tantalum(III) nitride in P-62m, no. 189, ε-phase structure, in tension along [0001], other stresses relaxed; DFT-r2SCAN (remark: not checked against measurements; in r2SCAN an instability sets in before the peak); engineering tensile strain at peak stress: 32.5 %